Q: What does one-shot HSE06 on r2SCAN+rVV10 orbitals and geometries give for an M-phase (P21/c) HfO2 (100) film with 6 layers of metal ions and vacuum on both sides (2 × (O → NH) per face per cell, cell area 27 Å²) (remark: not checked against measurements)?
A: The E_surf (mean of both faces, relative to the crystal and free NH3 and H2O at 0 K) is 2.72 J/m2, the energy above the monoclinic bulk (space group P21/c), with NH3 and H2O referenced to the free molecules at 0 K is 770.4 meV per cation and the ΔE per O → NH substitution vs. the bare slab (NH3 in, H2O out, negative if favorable) is 0.761 eV.

Q: What does r2SCAN on r2SCAN+rVV10 geometries give for a freestanding (101)-oriented tetragonal Hf0.5Zr0.5O2 (P42/nmc) thin film with a thickness of 3 cation layers (hkl relative to a 3.6 Å × 3.6 Å × 5.2 Å cell, alternating Hf and Zr cation planes, each surface covered with 4 H2O per 45 Å² cell) (remark: the same calculation in r2SCAN+rVV10 missed its lab check; it may have no barrier to the lower form; only metastable)?
A: The E_surf (mean of both faces, relative to the crystal and free H2O at 0 K) is -0.33 J/m2 and the energy of adsorption on the initially bare film, per H2O (negative when energetically favoured) is -1.124 eV.

Q: What does r2SCAN+rVV10 give for a free-standing (100) slab of antipolar orthorhombic (Pbca) ZrO2 with 6 cation layers (indexing cell: 10.1 × 5.3 × 5.1 Å, surface substitution: O → 2 F, count on each face: 2 per 27 Å² cell) (remark: not checked against measurements)?
A: The E_surf (mean of both faces, relative to the crystal and free HF and H2O at 0 K) is -1.03 J/m2, the energy above the monoclinic bulk (space group P21/c), with HF and H2O referenced to the free molecules at 0 K is -267.1 meV per cation, the total energy of the corresponding bulk phase relative to the bulk m-phase (P21/c) is 21.0 meV per cation, the total-energy change per oxygen atom of the bare film replaced by 2 F, with uptake of HF and release of H2O (exothermic if negative) is -2.633 eV, the magnitude of the vacuum-level step across the film is 0.00 eV and the ionization energy shift with respect to the bare film (referenced to the bulk band edge, average of both faces) is 0.32 eV.

Q: What does r2SCAN on r2SCAN+rVV10 geometries give for a substrate-free brookite-type TiO2 film ((111) orientation, 2 cation layers) (pristine surface, indexed using lattice parameters 9.2, 5.4 and 5.1 Å) (remark: not checked against measurements)?
A: The E_surf (mean of both faces) is 0.99 J/m2 and the magnitude of the vacuum-level step across the film is 0.11 eV.